Simulation summary

CuC2N2Se2 (space group P-1), with the lattice vectors of CuC2N2S2 | PBEsol+DMFT | largest persistent d-electron local moment in the paramagnet 0.056 Bohr magnetons | instantaneous d-shell moment (maximum over sites) 0.408 Bohr magnetons | ratio of the quasiparticle effective mass to the band mass 1.015
Ag2CdGeTe4 (space group I-4) | hybrid DFT (HSE06) | theoretical min. direct gap 0.796 eV
SrAg4Sb2 (space group R-3m) | DFT (PBEsol) | formation energy per atom -0.32 eV/atom
MgTi5 (space group P-6m2), pressurized to 5 GPa | r²SCAN+D3(BJ)-ATM | theoretical E_g 0.00 eV